Formula, Case, Method, Remark, Mean effective coordination number of Ca, Mean bond length of Ca [Å], Mean Bader charge of Ca [e], Mean change in the bond vectors far from the dopants [Å]
free-standing wurtzite (P6_3mc) ZnO(0001) slab with 7 cation layers, "2×2 cell, 2 OH⁻ on the positive face and 2 H⁺ on the negative face, 1 Ca substituting Zn per 36 Å² cell, dopants in the outermost cation layer of the negative face", r²SCAN+rVV10, not checked against measurements, 3.9, 2.170, 1.55, 0.00